Simulation summary

A (001) slab of calcium lanthanum cobalt nitride (Ca₅LaCo₆N₆) (C222) was studied in DFT-r2SCAN, where its work function Φ equals 2.41 eV.

BaTa₃Zn₅ intermetallic (P-3m1) was studied in DFT-r2SCAN, where its ΔE_f equals -0.14 eV/atom.

Within DFT-r2SCAN, magnesium osmium oxide (Mg₂Os₂O₇) (I4₁22) is found to have a cell volume per atom of 11.3 Å³ per atom.

Within r2SCAN+rVV10, Ge₃As₂Se₃ (P2) is found to have a ΔE_f of -0.17 eV/atom.

Within r2SCAN+rVV10, Ac₂MgAgSbAs₂ (R3m) is found to have a calculated VBM–CBM gap of 0.51 eV.

nickel tin telluride (NiSn₂Te₃) (P6₃/mmc) was studied in PET-MAD, harmonic, on a structure that the potential relaxed and DFT didn't, where its lowest Γ-point optical phonon frequency from a machine-learned potential (negative if imaginary) equals 13 cm⁻¹, its ω_max(Γ) (MLIP, no LO-TO splitting) equals 253 cm⁻¹, its lowest cell-doubling zone-boundary phonon frequency (MLIP, imaginary modes shown as negative) equals 9 cm⁻¹, its largest imaginary phonon frequency from a machine-learning potential (given as negative, 0 if none) equals 0 cm⁻¹, its maximum phonon frequency (machine-learning potential) equals 257 cm⁻¹ and its average phonon frequency from a machine-learning interatomic potential equals 115 cm⁻¹.

Ir2SiO6 (P21) was studied in DFT-r2SCAN, where its mass per unit volume equals 8.54 g cm⁻³, its decomposition energy (negative if stable) equals 82 meV atom⁻¹, its cohesive energy equals 5.55 eV/atom and its DOS at E_F equals 0.28 per eV per atom.

Within r2SCAN+rVV10, Sc2SiTe5 (P2/m) is found to have a calculated VBM–CBM gap of 0.57 eV.

Within DFT-r2SCAN, AlHfBO₅ (P-1) is found to have a mass per unit volume of 6.36 g cm⁻³, a decomposition energy (negative if stable) of 57 meV atom⁻¹ and a cohesive energy of 7.01 eV/atom.

YInW2N6 (I41/a) was studied in DFT-r2SCAN, where its mass per unit volume equals 8.34 g cm⁻³, its decomposition energy (negative if stable) equals 110 meV atom⁻¹ and its cohesive energy equals 5.78 eV/atom.

Within DFT-r2SCAN, tungsten molybdenum nitride (W₂MoN₃) (P-62m) is found to have a cell volume per atom of 10.2 Å³ per atom.

Within DFT-r2SCAN, Cs₅KAsI₃ (P2₁/m) is found to have a mass per unit volume of 3.35 g cm⁻³, a decomposition energy (negative if stable) of 74 meV atom⁻¹ and a cohesive energy of 2.27 eV/atom.

Within DFT-r2SCAN, Ti₃Cu intermetallic (Pm-3n) is found to have a mass per unit volume of 5.58 g cm⁻³, a cohesive energy of 4.54 eV/atom and a DOS at E_F of 1.097 per eV per atom.

palladium gallium sulfide (PdGaS₃) (Pnnm) was studied in r2SCAN+rVV10, where its cell volume per atom equals 20.5 Å³ per atom.

Within DFT-r2SCAN, KTiCd₅ intermetallic (P4/nmm) (remark: the magnetic order is undecided) is found to have a highest magnetic moment on any atom of 1.06 Bohr magnetons, a J_s of 0.08 T, a spin polarization ratio at the Fermi energy (absolute value) of 3 % and a FM stabilisation energy against the most favourable competing order of 0.0 meV per magnetic atom.

Within DFT-r2SCAN, Ba₆AuScHf₂Ti₂O₁₈ (I4/mmm) is found to have a net spin moment of 0.00 Bohr magnetons per atom.

lanthanum molybdenum nitride (LaMoN₃) (Cm) was studied in DFT-r2SCAN, where its modulus of elasticity in shear equals 43 GPa and its modulus of elasticity equals 114 GPa.

Within DD-r2SCANH, xenotime-type scandium(III) phosphate is found to have a DD-r²SCANH E_g(min. direct) − E_g(fundamental) of 0.29 eV.

RbBF₄ (rubidium fluoroborate) (Pnma) was studied in DFT-r2SCAN, where its ε_elec from r2SCAN equals 1.83.

Within DFT-r2SCAN, vanadium tungsten nitride (VWN₃) (P2₁/c) is found to have a net spin moment of 0.00 Bohr magnetons per atom.

Within DFT-r2SCAN, BaHf₅Sn₃ intermetallic (I4/mmm) (remark: the magnetic order is undecided) is found to have a net spin moment of 0.21 Bohr magnetons per atom.

Within DFT-r2SCAN, lithium beryllium arsenide (LiBeAs) (P4/nmm) is found to have a calculated direct gap E_g^dir of 1.75 eV.

Within DFT-r2SCAN, a (110) slab of Sr₃BiMnFeTa₂O₁₂ (Cc) (remark: may be polar) is found to have a surface energy γ of 0.91 J m-2.

calcium zirconium phosphide (CaZrP₂) (R-3m) was studied in DFT-HSE06, where its calculated VBM–CBM gap equals 0.00 eV.